r²SCAN+rVV10 gives Bi3Ba2 [Immm] a DOS at EF with SOC of 0.45 per eV per atom.